Within LDA, a 2D slab of gallium monosulfide (GaS) (remark: doubtful: it includes the strain energy of another functional's geometry) is found to have a formation energy from the elements of -0.69 eV per atom.
TaNbSi2C4 in P3m1, #156 (2:2 superlattice) was studied in PBEsol, where its mass per unit volume equals 6.461 g/cm^3, its mean nearest-neighbour (NN) spacing equals 1.954 Å, its unit cell dimension a equals 3.185 Å, its unit cell dimension c equals 22.12 Å, its mean interatomic distance between niobium and its 4 nearest neighbouring atoms equals 2.074 Å and its mean interatomic distance between tantalum and its 4 nearest neighbouring atoms equals 2.067 Å.
Within PBE, Sc2GaN3 in Immm, #71 is found to have an effective mass of electrons of 0.39 m₀.
A 2D slab of TlGaSeTe was studied in LDA (remark: doubtful), where its vacuum work function equals 4.70 eV.
CoNiSSe in P-6m2 (4 + 4 superlattice) was studied in PBE, where its mass per unit volume equals 6.767 g/cm^3, its mean nearest-neighbour (NN) spacing equals 2.394 Å, its unit cell dimension a equals 3.519 Å, its unit cell dimension c equals 20.93 Å, its mean interatomic distance between nickel and its 8 nearest neighbouring atoms equals 2.488 Å and its mean interatomic distance between cobalt and its 8 nearest neighbouring atoms equals 2.446 Å.
A 2D slab of cadmium difluoride (CdF2) was studied in r²SCAN+rVV10, where its IP equals 9.26 eV.
Mg4S2TeSe in R3m, #160 (2:2 superlattice) was studied in SevenNet-0 (machine-learned potential), where its average volume per atom equals 26.7 Å^3/atom.
A 2D slab of InBiPBr (bilayer, 180° twist, Bi on top of In) was studied in PBE+D3(BJ), where its unit cell dimension a equals 3.997 Å, its mean nearest-neighbour (NN) spacing equals 2.837 Å, its thickness excluding van der Waals radii equals 13.07 Å and its center-to-center interlayer distance equals 7.988 Å.
A 2D slab of InGaSSe (parallel-stacked bilayer, Se on top of Ga) was studied in revPBE+D3(BJ), where its IP equals 5.76 eV.
La3Sc in Imm2, #44 was studied in PBEsol, where its formation energy from the elements equals 0.07 eV per atom.
Si2CSn in Pmn21, #31 was studied in PET-OMat-S (machine-learned potential), where its average volume per atom equals 18.1 Å^3/atom.
TaNbCN in Pmm2, #25 (1:1 superlattice) was studied in MACE-MPA-0 (machine-learned potential), where its formation energy from the elements equals -0.63 eV per atom.